* Σ41 (443)[1-10] symmetric tilt grain boundary in bcc Mo: r2SCAN closest Mo-Mo approach 2.38 Å